Computed values

| Compound | System | Theory | Remark | Result |
|---|---|---|---|---|
| amorphous oxide with a metal composition of In:Ga:Zn = 4:1:1 | O atom (bonded to 4 In; 3.23 Å from the defect) at an O vacancy (charge 0; the missing O was bonded to 4 In; nearest metals In at 1.9 Å, In at 2.2 Å, In at 2.3 Å, In at 2.7 Å and In at 3.9 Å) | DFT (r2SCAN) | such values missed their lab check; a learned potential made the glass | quadrupole coupling C_Q of ¹⁷O 1.52 MHz; field-gradient asymmetry η 0.35 |
| non-crystalline In-Zn oxide of metal composition In:Zn = 5:1 | O atom (bonded to 3 In and 1 Zn; 3.66 Å from the defect) at an O vacancy holding one H (charge +1; as H on metal; the missing O was bonded to 2 In and 2 Zn; nearest metals Zn at 1.9 Å, In at 2.2 Å, In at 2.3 Å, Zn at 2.7 Å and In at 3.8 Å) | HSE06 on r2SCAN geometries | such values missed their lab check; a learned potential made the glass | quadrupole coupling C_Q of ¹⁷O 1.58 MHz |
| non-crystalline In-Ga oxide of metal composition In:Ga = 1:5 | O atom (bonded to 3 Ga; 3.02 Å from the defect) at an O vacancy (charge 0; the missing O was bonded to 3 Ga; nearest metals Ga at 1.4 Å, Ga at 1.6 Å, Ga at 2.8 Å, Ga at 3.2 Å and Ga at 3.4 Å) | DFT (r2SCAN) | such values missed their lab check; a learned potential made the glass | quadrupole coupling C_Q of ¹⁷O 4.88 MHz; field-gradient asymmetry η 0.18 |
| amorphous In-Ga-Zn oxide (In:Ga:Zn = 1:2:1) | O atom (bonded to 1 In, 1 Ga and 2 Zn; to 1 Ga and 2 Zn without the defect; 3.08 Å from the defect) at an O vacancy (charge 0; the missing O was bonded to 1 In, 1 Ga and 1 Zn; nearest metals In at 1.3 Å, Ga at 1.7 Å, Zn at 3.2 Å, In at 3.4 Å and Zn at 3.5 Å) | DFT (r2SCAN) | such values missed their lab check; a learned potential made the glass; includes a lasting rearrangement of the glass; the sign means little, as η is near 1 | quadrupole coupling C_Q of ¹⁷O 4.22 MHz; field-gradient asymmetry η 0.97 |
| non-crystalline Ga-Zn oxide of metal composition Ga:Zn = 5:1 | O atom (bonded to 3 Ga at 1.84 to 1.93 Å), defect-free, quenched sample 8 | LAK on r2SCAN geometries | such values missed their lab check; a learned potential made the glass | quadrupole coupling C_Q of ¹⁷O 4.42 MHz |
| non-crystalline In-Ga oxide of metal composition In:Ga = 1:2 | O atom (bonded to 2 In and 1 Ga; 2.64 Å from the defect) at interstitial H (charge +1; as a hydroxyl; nearest metals Ga at 2.5 Å, Ga at 2.7 Å, Ga at 2.7 Å, In at 2.7 Å and Ga at 3.3 Å) | LAK on r2SCAN geometries | such values missed their lab check; a learned potential made the glass | quadrupole coupling C_Q of ¹⁷O 5.32 MHz |
| amorphous Ga-Zn oxide (Ga:Zn = 1:1) | O atom (bonded to 1 Ga and 3 Zn; 3.19 Å from the defect) at an O vacancy (charge +2; the missing O was bonded to 2 Ga and 1 Zn; nearest metals Ga at 2.0 Å, Ga at 2.4 Å, Zn at 2.7 Å, Ga at 3.5 Å and Ga at 3.7 Å) | DFT (r2SCAN) | such values missed their lab check; a learned potential made the glass | quadrupole coupling C_Q of ¹⁷O 3.51 MHz; field-gradient asymmetry η 0.52 |
| amorphous oxide with a metal composition of In:Ga:Zn = 4:2:3 | O atom (bonded to 4 Zn; 3.37 Å from the defect) at an O vacancy with one H 2.7 Å away (charge -1; as H on metal; the missing O was bonded to 1 In, 1 Ga and 1 Zn; the metals nearest to the vacant site are Zn at 1.8 Å, In at 1.8 Å, In at 2.8 Å, In at 2.9 Å and Ga at 3.1 Å) | HSE06 on r2SCAN geometries | such values missed their lab check; a learned potential made the glass; metals trap two of the electrons, and in HSE06 such forms are almost never as stable as charge +1 | quadrupole coupling C_Q of ¹⁷O -3.15 MHz |
| non-crystalline Ga-Zn oxide of metal composition Ga:Zn = 1:2 | O atom (bonded to 1 Ga and 3 Zn; 3.88 Å from the defect) at interstitial H (charge +1; as a hydroxyl; nearest metals Zn at 2.4 Å, Zn at 2.4 Å, Zn at 2.4 Å, Ga at 2.6 Å and Zn at 2.8 Å) | DFT (r2SCAN) | such values missed their lab check; a learned potential made the glass; includes a lasting rearrangement of the glass | quadrupole coupling C_Q of ¹⁷O -3.58 MHz; field-gradient asymmetry η 0.58 |
| non-crystalline In-Zn oxide of metal composition In:Zn = 1:5 | O atom (bonded to 1 In and 3 Zn; 2.70 Å from the defect) at interstitial H (charge +1; as a hydroxyl; nearest metals Zn at 2.2 Å, Zn at 2.4 Å, Zn at 2.4 Å, Zn at 2.7 Å and In at 2.7 Å) | HSE06 on r2SCAN geometries | such values missed their lab check; a learned potential made the glass; includes a lasting rearrangement of the glass | quadrupole coupling C_Q of ¹⁷O -3.27 MHz |
| non-crystalline Ga-Zn oxide of metal composition Ga:Zn = 2:1 | O atom (bonded to 3 Ga at 1.84 to 1.89 Å) (the lower in coupling of 2 such), defect-free, quenched sample 3 | LAK on r2SCAN geometries | such values missed their lab check; a learned potential made the glass | quadrupole coupling C_Q of ¹⁷O 5.11 MHz |
| amorphous In-Ga oxide (In:Ga = 1:1) | O atom (bonded to 2 In and 2 Ga at 1.92 to 2.39 Å), defect-free, quenched sample 8 | LAK on r2SCAN geometries | such values missed their lab check; a learned potential made the glass | quadrupole coupling C_Q of ¹⁷O 2.63 MHz |
| amorphous Ga2O3 | O atom (bonded to 3 Ga; 3.88 Å from the defect) at interstitial H (charge +1; as a hydroxyl; nearest metals Ga at 2.3 Å, Ga at 2.4 Å, Ga at 2.7 Å, Ga at 2.7 Å and Ga at 3.0 Å) | LAK on r2SCAN geometries | such values missed their lab check; a learned potential made the glass | quadrupole coupling C_Q of ¹⁷O 5.19 MHz |
| amorphous oxide with a metal composition of In:Ga:Zn = 2:3:1 | O atom (bonded to 2 In, 1 Ga and 1 Zn; 2.93 Å from the defect) at interstitial H (charge -1; as a hydroxyl; nearest metals Ga at 2.3 Å, Ga at 2.3 Å, Ga at 2.7 Å, In at 2.8 Å and In at 2.9 Å) | LAK on r2SCAN geometries | such values missed their lab check; a learned potential made the glass; metals trap two of the electrons, and in HSE06 such forms are almost never as stable as charge +1 | quadrupole coupling C_Q of ¹⁷O 2.57 MHz |
| amorphous In-Ga-Zn oxide (In:Ga:Zn = 2:1:2) | O atom (bonded to 3 In and 1 Zn; 2.73 Å from the defect) at an O vacancy holding one H (charge +1; as H on metal; the missing O was bonded to 2 In and 1 Zn; nearest metals In at 2.0 Å, Zn at 2.1 Å, In at 2.1 Å, Zn at 2.9 Å and Ga at 3.6 Å) | HSE06 on r2SCAN geometries | such values missed their lab check; a learned potential made the glass | quadrupole coupling C_Q of ¹⁷O -1.85 MHz |
| amorphous oxide with a metal composition of In:Ga:Zn = 1:4:1 | O atom (neighbours Ga at 1.84 Å (which has 4 O), Ga at 1.89 Å (4 O), Ga at 2.15 Å (3 O); 3.27 Å from the defect) at an O vacancy holding one H (charge -1; as H on metal; the missing O was bonded to 1 In and 2 Ga; nearest metals In at 1.7 Å, Ga at 1.9 Å, Ga at 1.9 Å, Ga at 3.2 Å and Ga at 3.6 Å) | LAK on r2SCAN geometries | such values missed their lab check; a learned potential made the glass; metals trap two of the electrons, and in HSE06 such forms are almost never as stable as charge +1 | quadrupole coupling C_Q of ¹⁷O 4.71 MHz; field-gradient asymmetry η 0.65 |
| amorphous In-Zn oxide (In:Zn = 1:1) | O atom (bonded to 3 In and 1 Zn; 2.92 Å from the defect) at an O vacancy holding one H (charge +1; as H on metal; the missing O was bonded to 2 In and 2 Zn; nearest metals Zn at 1.9 Å, In at 2.1 Å, In at 2.2 Å, Zn at 2.3 Å and Zn at 3.0 Å) | DFT (r2SCAN) | such values missed their lab check; a learned potential made the glass | quadrupole coupling C_Q of ¹⁷O -1.86 MHz; field-gradient asymmetry η 0.42 |
| non-crystalline In-Zn oxide of metal composition In:Zn = 2:1 | O atom (bonded to 3 In and 1 Zn; 3.66 Å from the defect) at an O vacancy (charge 0; the missing O was bonded to 3 In; nearest metals In at 1.6 Å, In at 2.0 Å, In at 2.1 Å, Zn at 3.6 Å and Zn at 3.6 Å) | DFT (r2SCAN) | such values missed their lab check; a learned potential made the glass | quadrupole coupling C_Q of ¹⁷O 2.17 MHz; field-gradient asymmetry η 0.57 |
| amorphous In-Ga-Zn oxide (In:Ga:Zn = 1:3:6) | O atom (bonded to 2 Ga and 2 Zn; 2.96 Å from the defect) at interstitial H (charge +1; as a hydroxyl; nearest metals Zn at 2.3 Å, Zn at 2.4 Å, Zn at 2.5 Å, Zn at 2.6 Å and In at 2.8 Å) | LAK on r2SCAN geometries | such values missed their lab check; a learned potential made the glass; includes a lasting rearrangement of the glass | quadrupole coupling C_Q of ¹⁷O -2.14 MHz |
| a-InGaZnO4 cooled at a rate of 270 × 10¹² K/s | O atom (bonded to 3 Ga; 2.89 Å from the defect) at an O vacancy with one H 3.6 Å away (charge -1; as H on metal; the missing O was bonded to 2 In and 1 Ga; the metals nearest to the vacant site are Zn at 1.5 Å, In at 1.9 Å, Zn at 2.1 Å, Zn at 2.6 Å and Ga at 3.0 Å) | HSE06 on r2SCAN geometries | such values missed their lab check; a learned potential made the glass; metals trap two of the electrons, and in HSE06 such forms are almost never as stable as charge +1; includes a lasting rearrangement of the glass; the sign means little, as η is near 1 | quadrupole coupling C_Q of ¹⁷O -4.11 MHz |
| amorphous oxide with a metal composition of In:Ga:Zn = 1:3:2 | O atom (bonded to 1 In, 2 Ga and 1 Zn at 1.83 to 2.33 Å), defect-free, quenched sample 8 | r2SCAN with semicore states | such values missed their lab check; a learned potential made the glass | quadrupole coupling C_Q of ¹⁷O 2.12 MHz |
| non-crystalline Ga-Zn oxide of metal composition Ga:Zn = 1:5 | O atom (bonded to 1 Ga and 3 Zn; 2.85 Å from the defect) at an O vacancy holding one H (charge +1; as H on metal; the missing O was bonded to 1 Ga and 3 Zn; nearest metals Ga at 1.7 Å, Zn at 2.0 Å, Zn at 2.3 Å, Zn at 2.4 Å and Zn at 3.4 Å) | DFT (r2SCAN) | such values missed their lab check; a learned potential made the glass | quadrupole coupling C_Q of ¹⁷O 3.19 MHz; field-gradient asymmetry η 0.17 |
| amorphous In-Ga-Zn oxide (In:Ga:Zn = 2:1:1) | O atom (bonded to 1 In, 1 Ga and 1 Zn; 3.71 Å from the defect) at an O vacancy holding two H (charge +2; as one H on metal and a hydroxyl; the missing O was bonded to 1 In, 2 Ga and 1 Zn; nearest metals Ga at 1.7 Å, Zn at 2.0 Å, In at 2.2 Å, Ga at 2.9 Å and In at 3.8 Å) | DFT (r2SCAN) | such values missed their lab check; a learned potential made the glass | quadrupole coupling C_Q of ¹⁷O 4.98 MHz; field-gradient asymmetry η 0.83 |
| non-crystalline In-Zn oxide of metal composition In:Zn = 1:2 | O atom (bonded to 3 Zn; 2.51 Å from the defect) at an O vacancy (charge +2; the missing O was bonded to 3 Zn; nearest metals Zn at 2.1 Å, Zn at 2.2 Å, Zn at 2.8 Å, Zn at 2.8 Å and Zn at 3.2 Å) | DFT (r2SCAN) | such values missed their lab check; a learned potential made the glass | quadrupole coupling C_Q of ¹⁷O 4.04 MHz; field-gradient asymmetry η 0.45 |
| amorphous oxide with a metal composition of In:Ga:Zn = 3:2:1 | O atom (bonded to 1 In and 2 Ga; 2.78 Å from the defect) at interstitial H (charge -1; as H on metal; nearest metals Ga at 1.5 Å, In at 2.3 Å, Ga at 3.4 Å, Ga at 3.7 Å and Zn at 3.8 Å) | DFT (r2SCAN) | such values missed their lab check; a learned potential made the glass; usually not the lowest form at this charge; includes a lasting rearrangement of the glass | quadrupole coupling C_Q of ¹⁷O 4.20 MHz; field-gradient asymmetry η 0.60 |
| non-crystalline In-Ga oxide of metal composition In:Ga = 3:1 | O atom (bonded to 4 In at 2.15 to 2.33 Å), defect-free, quenched sample 7 | r2SCAN with semicore states | such values missed their lab check; a learned potential made the glass; the sign means little, as η is near 1 | quadrupole coupling C_Q of ¹⁷O 1.62 MHz |
| amorphous In-Ga-Zn oxide (In:Ga:Zn = 3:1:1) | O atom (bonded to 3 In and 1 Zn; 3.40 Å from the defect) at an O vacancy (charge +2; the missing O was bonded to 2 In and 1 Ga; nearest metals Ga at 2.1 Å, In at 2.2 Å, In at 2.3 Å, In at 3.2 Å and Zn at 3.3 Å) | HSE06 on r2SCAN geometries | such values missed their lab check; a learned potential made the glass; includes a lasting rearrangement of the glass | quadrupole coupling C_Q of ¹⁷O -3.34 MHz |
| amorphous In-Ga-Zn oxide (In:Ga:Zn = 2:1:3) | O atom (neighbours Zn at 1.98 Å (which has 3 O), In at 2.09 Å (5 O), In at 2.18 Å (6 O), In at 2.18 Å (4 O); 2.59 Å from the defect) at an O vacancy holding one H (charge +1; as H on metal; the missing O was bonded to 2 In and 2 Zn; nearest metals Zn at 1.8 Å, In at 2.0 Å, In at 2.5 Å, Zn at 2.7 Å and In at 3.5 Å) | LAK on r2SCAN geometries | such values missed their lab check; a learned potential made the glass | quadrupole coupling C_Q of ¹⁷O -1.45 MHz; field-gradient asymmetry η 0.48 |
| amorphous oxide with a metal composition of In:Ga:Zn = 5:1:6 | O atom (bonded to 1 In and 3 Zn; 3.66 Å from the defect) at interstitial H (charge -1; as a hydroxyl; nearest metals Zn at 2.6 Å, In at 2.7 Å, Ga at 2.8 Å, Zn at 2.8 Å and In at 2.8 Å) | DFT (r2SCAN) | such values missed their lab check; a learned potential made the glass; it may ionize in a larger cell; metals trap two of the electrons, and in HSE06 such forms are almost never as stable as charge +1 | quadrupole coupling C_Q of ¹⁷O 3.57 MHz; field-gradient asymmetry η 0.25 |
| non-crystalline In-Ga oxide of metal composition In:Ga = 2:1 | O atom (bonded to 2 In and 1 Ga; 2.02 Å from the defect) at interstitial H (charge -1; as a hydroxyl; nearest metals In at 2.8 Å, In at 2.9 Å, Ga at 2.9 Å, In at 3.0 Å and In at 3.1 Å) | DFT (r2SCAN) | such values missed their lab check; a learned potential made the glass; metals trap two of the electrons, and in HSE06 such forms are almost never as stable as charge +1; includes a lasting rearrangement of the glass | quadrupole coupling C_Q of ¹⁷O 4.10 MHz; field-gradient asymmetry η 0.49 |
| amorphous oxide with a metal composition of In:Ga:Zn = 5:1:3 | O atom (bonded to 3 In and 1 Zn at 2.07 to 2.29 Å), defect-free, quenched sample 6 | LAK on r2SCAN geometries | such values missed their lab check; a learned potential made the glass | quadrupole coupling C_Q of ¹⁷O 3.55 MHz |